DFT results

RPBE predicts that C on the Si site at the (101) twin boundary in C54 TiSi₂ (one solute atom per 0.80 nm², with a the shortest axis and c the longest) (remark: not checked against measurements; the solute relaxes over 1 Å off that site) has a segregation energy from its most stable form, off the lattice sites beside an empty Si site, in bulk TiSi2 (negative if bound) (most stable site) of -1.51 eV.